Calculated properties

[DFT (PBE)] Si2GeS6 (space group C2) (remark: doubtful: it includes the strain energy of another functional's geometry): ΔH_mix relative to SiS2 (P3221) and GeS2 (P3221) = -2.472 meV per atom